DFT results

interfacial Ni in the Cu(111)/Si3N4(0001) coincidence interface (beta polymorph of Si3N4) (one solute atom per 0.50 nm², matched at 9:1 surface cells, rotated by 0°, Si3N4 strained by -0.3% and -0.3%) was studied in r²SCAN (remark: not checked against measurements; an idealized interface, with no sites tried inside the Si3N4; the conductor would break within itself first; the fracture surfaces are metastable), where its free-surface segregation energy of a solute from a substitutional site in bulk Cu to the Cu fracture surface (negative if bound) equals 0.00 eV.
An ordered alloy formed by replacing 1 out of every 8 Al atoms with Be in aluminum nitride (P6_3mc, hexagonal) (wurtzite structure, neutral Al7BeN8 cell of symmetry P3m1, in tension along [0001], other stresses relaxed) was studied in RPBE (remark: not checked against measurements; earlier instabilities weren't tested), where its Δσ_ideal/σ_ideal(pure host) equals -22.6 %.
Within r²SCAN+rVV10, TiO2 in the rutile structure ((111) film strained 25% of the way to the lattice of WO2, space group C2/c, the ideal rutile cell's axes a ≤ b) (remark: not checked against measurements; from finite fields, so perhaps 2-3% low) is found to have an optical dielectric constant along the a axis of 6.14, an ε_∞ (E ∥ b) of 6.14 and an ε^∞_cc of 7.54.
The etch step (*O)SiF3 + COF2(g) → *OCOF + SiF4(g) (COF2 breaking the last Si-O back bond; once the site has reacted with 1 HF) on amorphous SiO2 surface with 4.1 fluorine atoms per square nanometer (at the Si that starts bonded to F at 1.56, F at 1.57, F at 1.57 and O at 1.61 Å, whose 1.61 Å bond breaks, 1.45 nm² cell) was studied in HSE06-D3(BJ)//r²SCAN+rVV10 with a CCSD(T) cluster correction (remark: r2SCAN+rVV10 missed its lab check on barriers; one patch of a glass that a learned potential made; one site of one small amorphous model; the surface is metastable, as it has a lower form), where its E(TS) − E(adsorbed reactants) equals 1.56 eV, its transition-state energy relative to the separated reactants equals 1.36 eV, its reverse barrier from the adsorbed products equals 2.07 eV and its largest forward energy span between any two states of the reaction profile, including desorption equals 1.56 eV.